Simulation summary

With r2SCAN+rVV10, we obtain for the reaction [C5H7O2]* + Ru(EtCp)2 → EtCp* + [C5H7O2]Ru(EtCp)* (Ru(EtCp)2 = bis(ethylcyclopentadienyl)ruthenium) at a full inhibitor layer of acetylacetone (enol) (bound by Hacac → C5H7O2* + ½ H2; 3.4 per nm²), less one molecule per cell, on TiN (100), bare (1.78 nm² surface unit cell) (remark: not checked against measurements; a structure isn't fully relaxed; from a constrained structure, not a true saddle; its electronic state is in doubt) a surface reaction barrier starting from the adsorbed state of 4.70 eV. With ωB97M-V//r2SCAN+rVV10 with a CCSD(T) cluster correction, we obtain for the reaction H2(g) + Br* → H* + HBr(g) (exchange with a surface group; the two bonds swap partners) at a surface Si atom on Br-terminated Si(001)-(2×1) (surface cell area 2.36 nm²) (remark: not checked against measurements) a barrier height referenced to the adsorbed state of 2.18 eV, an apparent barrier referenced to separated reactants of 2.14 eV and a backward barrier from the adsorbed products of 1.55 eV. Calculations on the reaction Br* + H* → HBr (ligand's removal by adsorbed hydrogen; following HBr → Br* + H*) on bare Mo(110) (1.12 nm² cell) with RPBE//r2SCAN+rVV10 (remark: not checked against measurements; no saddle was found) yield a reaction barrier of 2.42 eV. Calculations on the reaction O-H* + GeH4 → O-GeH3* + H2 on methyl-terminated amorphous SiO2 with residual OH (2.8 Si-CH3 and 1.4 OH per nm²), a model of SiOCH (1.45 nm² surface unit cell) with ωB97M-V//r2SCAN+rVV10 (remark: r2SCAN+rVV10 missed its lab check on barriers; one patch of a glass that a learned potential made; the slab may have a lower form) yield a surface reaction barrier starting from the adsorbed state of 2.22 eV and a transition-state energy referenced to the reactants at infinite separation of 1.88 eV. With r2SCAN+rVV10, we obtain for the reaction MoCl5 → MoCl5* (between the inhibitors) at a full inhibitor layer of aniline (bound by aniline + OH* → C6H6N* + H2O; 3.6 per nm²) on model of the native oxide film on cobalt, wurtzite CoO(0001) with bridging OH at a surface density of 5.7 nm⁻² (1.40 nm² surface unit cell) (remark: not checked against measurements; its electronic state is in doubt; the adsorbed precursor is ionized, so this holds only at about one per cell; the top may be a constrained point on the way into the layer) a surface reaction barrier starting from the adsorbed state of 0.51 eV. With HSE06-D3(BJ)//r2SCAN+rVV10 with a CCSD(T) cluster correction, we obtain for the etch step (*N)SiF3 + HF(g) → *NH + SiF4(g) (HF breaking the last Si-N back bond; once the site has reacted with 2 HF) on β-Si3N4(0001) with 6.0 OH and 6.0 NH per nm² (1.50 nm² cell) (remark: r2SCAN+rVV10 missed its lab check on barriers; a higher saddle may lie on the way; the reference surface relaxed to a lower form; the surface is metastable, as it has a lower form) an E_act (adsorbed reactants → TS) of 1.18 eV, a ΔE‡ measured from the separated reactants of 0.57 eV and a backward barrier from the surface-bound products of 1.57 eV. Calculations on the reaction Si2H6(g) → Si2H5* + H* (dissociative adsorption) at the two atoms of one dimer (bare Si and bare Si) on clean Si0.5Ge0.5(001)-(2×1) strained to Si (−2.0%) (surface cell area 2.36 nm²) with r2SCAN+rVV10 (remark: this method missed its lab check on barriers; one random arrangement of the alloy) yield a barrier height referenced to the adsorbed state of 0.15 eV, an apparent barrier referenced to separated reactants of -0.46 eV, a ΔE‡_rev of 2.09 eV and a ΔE‡_overall, largest rise from any state to a subsequent one of 0.15 eV. With ωB97M-V//r2SCAN+rVV10, we obtain for the reaction H* + H* → H2(g) (recombinative desorption) at two neighbouring top atoms (Sc-H and Ga-H) on H-covered GaN(0001) (H on three top atoms in four, 1.05 nm² cell) (remark: r2SCAN+rVV10 missed its lab check on barriers) a reaction barrier of 1.49 eV, a backward barrier from the adsorbed products of 0.41 eV and a ΔE‡_overall, largest rise from any state to a subsequent one, desorption step included of 1.49 eV. Calculations on the reaction CH3* + H* → CH4(g) (recombinative desorption) at two neighbouring top atoms (Al-CH3 and Ga-H) on H/GaN(0001), with the reaction site excluded from the H coverage (0.75 ML H coverage, 1.05 nm² surface cell) with RPBE//r2SCAN+rVV10 (remark: r2SCAN+rVV10 missed its lab check on barriers) yield a reaction barrier of 2.08 eV. Calculations on the ligand transfer F* + TiCl4 → Cl* + TiFCl3, which hands Cl to a top Ga atom (originally bonded to 3 F and 2 O) on fluorinated β-Ga2O3 (010) surface with an F coverage of 11.6 nm⁻² (surface unit cell of 1.37 nm²) with RPBE//r2SCAN+rVV10 (remark: r2SCAN+rVV10 missed its lab check on barriers; a higher saddle may lie on the way; a lower path may exist; the saddle may be that of another motion; the surface is metastable, as it has a lower form) yield an E(TS) − E(adsorbed state) of 0.21 eV, an energy of the TS referenced to the separated reactants of 0.27 eV, a backward barrier from the adsorbed product state of 0.42 eV and a max_(i<j) (Ej − Ei) along the reaction path, including desorption of 0.27 eV. With rev-vdW-DF2//r2SCAN+rVV10, we obtain for the reaction TiCl4 → TiCl3* + Cl* on a-HfO2 (6.7 OH/nm²) (1.19 nm² surface unit cell) (remark: r2SCAN+rVV10 missed its lab check on barriers; a lower path may exist; a proton moves first, over the path's highest saddle; includes a surface proton's move; one patch of a glass that a learned potential made; other bonds change too; the adsorbed molecule has a nearly broken bond) a surface reaction barrier starting from the adsorbed state of 0.59 eV. Calculations on the reaction MoO2Cl2 → MoOCl2* + O* on Ru (10-10), bare (0.92 nm² surface unit cell) with rev-vdW-DF2//r2SCAN+rVV10 (remark: r2SCAN+rVV10 missed its lab check on barriers; a higher saddle may lie on the way; its electronic state is in doubt; r2SCAN+rVV10's magnetism here may be an artefact) yield a surface reaction barrier starting from the adsorbed state of 0.67 eV and a transition-state energy referenced to the reactants at infinite separation of -3.76 eV. With r2SCAN+rVV10, we obtain for the reaction OH* + MeSO3H → O3SMe* + H2O (surface group's replacement) on OH-covered bixbyite Y2O3(111), bridging OH site density 3.1 per nm² (surface cell area 1.94 nm²) (remark: not checked against measurements; a barrierless path may exist; a higher saddle may lie on the way; a lower path may exist; the product isn't quite the equation's; the saddle covers only a later part of the step; the saddle may be that of another motion) an activation energy from the start of the reaction path of 0.01 eV, an apparent barrier referenced to separated reactants of -1.85 eV, a backward barrier from the adsorbed products of 0.81 eV and a ΔE‡_overall, largest rise from any state to a subsequent one, desorption step included of 1.09 eV. Calculations on the reaction P=O + NH3 → P(NH2)-OH of one molecule with one P=O bond in glassy phosphosilicate network of composition Si32P4O74 with 0.125 P atoms per Si (single site picked for low TS energy, d(P=O) = 1.45 Å, attacked P coordination 4 O, double-bond O coordination 1 P) with PBE0-D3(BJ) on r2SCAN+rVV10 geometries (remark: barely checked against measurements; the glass is a bond-switching model; other bonds change too; probably about 0.2 eV too low, to judge by coupled cluster on molecules; includes the molecule's move from another atom, where it may react more easily) yield a reaction barrier measured from the molecule's most stable state beside the bond of 1.65 eV. With rev-vdW-DF2//r2SCAN+rVV10, we obtain for the reaction Mo(CO)5* + H2 → Mo(CO)5(H2) (which leaves the surface) on hydroxylated monoclinic ZrO2(-111), with 4.5 bridging OH per nm², carrying the product of Mo(CO)6 → Mo(CO)5* + CO (1.33 nm² cell) (remark: not checked against measurements) a surface reaction barrier starting from the adsorbed state of 0.96 eV, a transition-state energy referenced to the reactants at infinite separation of 0.79 eV, a ΔE, separated reactants → adsorbed products of 0.45 eV, a ΔE_rxn (separated reactants → separated products) of 0.96 eV and an E_des of the gaseous product of 0.51 eV. With PBE0-D3(BJ) on r2SCAN+rVV10 geometries, we obtain for the reaction Si-CH3 + H2O → Si-OH + CH4 of one molecule with one Si-CH3 bond in organosilicate glass (SiCOH) with CH3/Si = 1 (Si22C22O33H66 model) (reaction at the bond whose TS lies lowest of those examined) (remark: barely checked against measurements; the glass is a bond-switching model; probably about 0.2 eV too low, to judge by coupled cluster on molecules) a reaction barrier measured from the molecule's most stable state beside the bond of 1.97 eV. With rev-vdW-DF2//r2SCAN+rVV10, we obtain for the etch step (*Ge)GeCl3 → *GeCl + GeCl2(g) (GeCl2 leaving; once the site has reacted with 2 HCl) on Ge(111) with one Cl on each top Ge atom (surface unit cell of 1.25 nm²) (remark: r2SCAN+rVV10 missed its lab check on barriers; includes the strain of a crowded layer; its electronic state is in doubt) an activation energy Ea of 0.11 eV, a backward barrier from the adsorbed product state of 0.67 eV and a max_(i<j) (Ej − Ei) along the reaction path, including desorption of 0.32 eV. Calculations on the reaction MoCp2H2 → MoH(C5H5)2* + H* (MoCp2H2 = bis(cyclopentadienyl)dihydridomolybdenum) on amorphous WO3 surface bearing 4.1 OH groups per square nanometer, a model of the native oxide on W metal (1.46 nm² surface unit cell) with HSE06-D3(BJ)//r2SCAN+rVV10 (remark: r2SCAN+rVV10 missed its lab check on barriers; a higher saddle may lie on the way; an unconfirmed saddle; one patch of a glass that a learned potential made) yield a surface reaction barrier starting from the adsorbed state of 1.43 eV and a transition-state energy referenced to the reactants at infinite separation of 0.06 eV. With r2SCAN+rVV10, we obtain for the ligand transfer O* + Hhfac → O-H* + hfac*, which hands hfac to a top Ti atom (originally bonded to 5 O) on bare anatase TiO2(101) surface (surface unit cell of 1.55 nm²) (remark: not checked against measurements) an E(TS) − E(adsorbed state) of 0.04 eV, an energy of the TS referenced to the separated reactants of -1.08 eV, an activation barrier in the reverse direction of 0.18 eV and a max_(i<j) (Ej − Ei) along the reaction path of 0.04 eV. Calculations on the ligand transfer F* + SiCl2(CH3)2 → Cl* + SiFCl(CH3)2, which hands Cl to a top Zr atom (originally bonded to 6 F) on (100) face of β-ZrF4 (surface unit cell of 1.54 nm²) with RPBE//r2SCAN+rVV10 (remark: r2SCAN+rVV10 missed its lab check on barriers) yield an E(TS) − E(adsorbed state) of 0.88 eV, an energy of the TS referenced to the separated reactants of 1.30 eV, a backward barrier from the adsorbed product state of 0.77 eV and a max_(i<j) (Ej − Ei) along the reaction path, including desorption of 1.30 eV. Calculations on the reaction SiCl2(g) + Cl* → SiCl3* (insertion in a surface bond) at a surface Si atom on Si0.75Ge0.25(001)-2×1 with Cl surface coverage, in-plane lattice constant fixed to that of Si (ε = −1.0%) (surface cell area 2.36 nm²) with ωB97M-V//r2SCAN+rVV10 with a CCSD(T) cluster correction (remark: not checked against measurements; one random arrangement of the alloy) yield a barrier height referenced to the adsorbed state of 0.51 eV, an apparent barrier referenced to separated reactants of 0.23 eV, a ΔE‡_rev of 1.86 eV and a ΔE‡_overall, largest rise from any state to a subsequent one of 0.51 eV. Calculations on the reaction Te (adatom) + Sb (top layer) → Te (top layer) + Sb (adatom) (an adatom's exchange into the top layer) on clean GaSb(110) surface (surface cell area 1.58 nm²) with HSE06-D3(BJ)//r2SCAN+rVV10 (remark: not checked against measurements; a spin crossing wasn't calculated; a structure isn't fully relaxed; its electronic state is in doubt) yield an activation barrier relative to an intermediate of 0.90 eV and a reverse reaction barrier measured from an intermediate of 0.94 eV. Calculations on the ligand transfer F* + SiCl2(CH3)2 → Cl* + SiFCl(CH3)2, which hands Cl to the added Al atom (originally bonded to 5 F) on α-AlF3(01-12) + 1 AlF3 (surface unit cell of 1.92 nm²) with ωB97M-V//r2SCAN+rVV10 (remark: r2SCAN+rVV10 missed its lab check on barriers; the barrier may be largely the molecule's release from another site) yield an E(TS) − E(adsorbed state) of 1.65 eV, an energy of the TS referenced to the separated reactants of 0.70 eV, a backward barrier from the adsorbed product state of 2.25 eV and a max_(i<j) (Ej − Ei) along the reaction path, including desorption of 1.65 eV. Calculations on the etch step *SnF + *O + HF(g) + H2O(g) → *SnF-F + *O-H + H2O(g) (HF splitting its H-F bond over SnF and O, with H2O as the proton's relay) on fluorinated rutile SnO2(110), with 4.7 terminal F and 4.7 bridging F per nm² (1.29 nm² cell) with rev-vdW-DF2//r2SCAN+rVV10 (remark: not checked against measurements; a barrierless path may exist; a higher saddle may lie on the way; sensitive to the slab's thickness; the products lie above the transition state; the saddle covers only a later part of the step) yield an activation energy from the initial state of 0.17 eV and an energy of the TS referenced to the separated reactants of -0.88 eV. With rev-vdW-DF2 on r2SCAN+rVV10 geometries, we obtain for the reaction Ta-O + HF → Ta-F + H-O of one molecule with one Ta-O bond in amorphous Ta2O5 network (for one 2.06 Å Ta–O bond chosen for its low-energy transition state, attacked Ta coordinated by 5 O, leaving O by 2 Ta, Ta–O–Ta angle 139°) (remark: barely checked against measurements; a learned potential made the glass; other bonds change too; probably about 0.2 eV too low, to judge by coupled cluster on molecules; the search is unsure in glasses with a metal; includes the molecule's move from another atom, where it may react more easily; next to no barrier is left with zero-point energy; the attacked bond doesn't fully break) a reaction barrier measured from the molecule's most stable state beside the bond of 0.04 eV. Calculations on the etch step CF4(g) → CF3 (on 1 Ni) + F (on 1 Si) (CF4 breaking its C-F bond) on (010)-oriented NiSi with a bare surface (Pnma axes, b shorter than a and c) (surface unit cell of 1.13 nm²) with RPBE//r2SCAN+rVV10 (remark: not checked against measurements; the surface is metastable, as it has a lower form) yield an E(TS) − E(adsorbed state) of 1.31 eV, an energy of the TS referenced to the separated reactants of 1.42 eV, an activation barrier in the reverse direction of 2.30 eV and a max_(i<j) (Ej − Ei) along the reaction path of 1.42 eV. With HSE06-D3(BJ)//r2SCAN+rVV10, we obtain for the reaction O-H* + O-Sn(NMe2)3* → (O)2Sn(NMe2)2* + HNMe2 (later ligand exchange; following O-H* + Sn(NMe2)4 → O-Sn(NMe2)3* + HNMe2; the grafted Sn is bonded to two O of the surface) on a-InGaZnO4 with 6.9 OH/nm² (surface cell area 1.16 nm²) (remark: r2SCAN+rVV10 missed its lab check on barriers; one patch of a glass that a learned potential made) a reaction barrier of 0.94 eV. Calculations on the reaction SiPh(OMe)3 → SiPh(OMe)2* + OMe* (SiPh(OMe)3 = trimethoxy(phenyl)silane) on bare W(110) (1.13 nm² cell) with r2SCAN+rVV10 (remark: this method missed its lab check on barriers; crowded by its periodic images) yield a surface reaction barrier starting from the adsorbed state of 0.61 eV and a transition-state energy referenced to the reactants at infinite separation of -4.10 eV. Calculations on the reaction Si-O + NH3 → Si-NH2 + H-O of one molecule with one Si-O bond in amorphous Al2SiO5 network (attack at Si with 4 O nearest neighbors, breaking a typical 1.66 Å bond to O, which has 1 Si and 2 Al neighbors and bond angles of 106° and 116° with that bond) with PBE0-D3(BJ) on r2SCAN+rVV10 geometries (remark: barely checked against measurements; a learned potential made the glass; other bonds change too; probably about 0.2 eV too low, to judge by coupled cluster on molecules; the search is unsure in glasses with a metal; includes the molecule's move from another atom, where it may react more easily; the attacked bond doesn't fully break) yield a reaction barrier measured from the molecule's most stable state beside the bond of 2.66 eV. Calculations on the reaction C6H9* + H2O → hexyne + OH* at a full inhibitor layer of 3-hexyne (bound by hexyne → C6H9* + ½ H2; 2.7 per nm²) on bare Cu(111) (1.48 nm² cell) with r2SCAN+rVV10 (remark: this method missed its lab check on layers' densities and losses; a higher saddle may lie on the way) yield a surface reaction barrier starting from the adsorbed state of 0.61 eV and a transition-state energy referenced to the reactants at infinite separation of 0.21 eV.